HSE03 predicts that a 2D sheet of CrNbSe4 has a maximum site-projected spin moment of 3.073 μ_B.